anisotropic Eliashberg theory in PBEsol predicts that BeScBr (P-3m1) has a superconducting transition temperature from anisotropic Eliashberg theory of 1.5 K.
anisotropic Eliashberg theory in PBEsol predicts that KRu2As2 (I4/mmm) has a superconducting transition temperature from anisotropic Eliashberg theory of 0.0 K.
anisotropic Eliashberg theory in PBEsol predicts that Os2Pd2Be3 (I4/mmm, No. 139) has a superconducting transition temperature from anisotropic Eliashberg theory of 0.2 K.
anisotropic Eliashberg theory in PBEsol predicts that NbW2B4 (Immm, No. 71) has a superconducting transition temperature from anisotropic Eliashberg theory of 3.5 K.
anisotropic Eliashberg theory in PBEsol gives LaThBe4Si4 (P4/mmm, No. 123) a superconducting transition temperature from anisotropic Eliashberg theory of 3.2 K.
anisotropic Eliashberg theory in PBEsol gives PdH (palladium hydride) (P42/mmc, No. 131) a superconducting transition temperature from anisotropic Eliashberg theory of 1.1 K. Experiment gives PdH (NaCl type, Fm-3m) a superconducting temperature of 9 K (approximate value).
anisotropic Eliashberg theory in PBEsol predicts that AcThBiSb (R3m, No. 160) has a superconducting transition temperature from anisotropic Eliashberg theory of 0.0 K.
anisotropic Eliashberg theory in PBEsol predicts that YGe3 (Cmcm) has a superconducting transition temperature from anisotropic Eliashberg theory of 2.2 K.